Compound, Space group, System, Functional, Remark, Mean Fermi velocity vF [×10⁵ m/s]
HgPd5Se, "P4/mmm, no. 123", r²SCAN geometry, PBEsol, -, 4.78
silver orthoborate, "R32, no. 155", r²SCAN geometry, r2SCAN, the lattice has imaginary phonons at 295 K in one or more functionals, 3.60
Heusler AlScNi2, -, r²SCAN geometry, r2SCAN, -, 5.35
Ni2HfSi2, "I4/mmm, no. 139", r²SCAN geometry, r2SCAN+SOC, -, 5.93
Ru2LaAs2, "I4/mmm, no. 139", r²SCAN geometry, r2SCAN+SOC, -, 5.34
CaTl3, Pm-3m, r2SCAN structure, HSE06, -, 12.3
MgAu2Ga, P63/mmc, r2SCAN structure, r2SCAN+SOC, -, 11.5
CsCl-type OsTi, -, r²SCAN geometry, HSE06, -, 7.60
Al3Pt5, "Pbam, no. 55", "r2SCAN cell and atomic positions, with b > a > c", HSE06, -, 6.81
Pt3Ge, "I4/mcm, no. 140", r²SCAN geometry, r2SCAN, the lattice has imaginary phonons at 295 K in one or more functionals, 3.83
BaPtGe3, I4mm, r2SCAN structure, r2SCAN, -, 8.08
Ni12Lu2As7, "P-6, no. 174", r²SCAN geometry, LAK, -, 2.22
tungsten telluride, "Pmn2_1, no. 31", "r²SCAN geometry, a < b < c setting", r2SCAN+SOC, "without dispersion, so weakly bound layers or chains may lie too far apart; its Fermi surface is small, so slight doping could change this greatly", 2.35
Y3Cu4Sn4, Immm, "r2SCAN structure, axes a < b < c", r2SCAN+SOC, -, 6.68
CoNbSi, "Pnma, no. 62", "r2SCAN cell and atomic positions, with c > a > b", r2SCAN, -, 2.43
YRh5, P6/mmm, r2SCAN structure, r2SCAN+SOC, -, 4.02